Crystal; Space group; System; Theory; Remark; ²⁹Si principal hyperfine coupling constant (smallest in magnitude) [MHz]; ²⁹Si A-tensor principal component of second-largest magnitude [MHz]; ²⁹Si HF tensor principal value Aii (largest in magnitude) [MHz]
silicon-I; -; substitutional indium dopant neighboring a nickel interstitial (In_{Si}–Niᵢ), charge 0, spin 1/2, about Cs symmetry, nucleus: Si with 4 Si at 2.33 to 2.45 Å and 1 Ni at 2.37 Å, 2.37 Å from the atom with the most spin, mean of 2 alike; HSE; the isotropic part lacks core polarization; 12.1; 14.0; 17.3
4H-SiC; P63mc; Al on Si's site next to B on Si's site, 4H polytype, charge -1, spin 1/2, on the hexagonal site of Si and the quasi-cubic site of Si, about Cs symmetry, nucleus: Si with 4 C at 1.85 to 1.90 Å, 1.86 Å from the atom with the most spin, mean of 2 alike; HSE; the isotropic part lacks core polarization; 27.3; 27.8; 29.5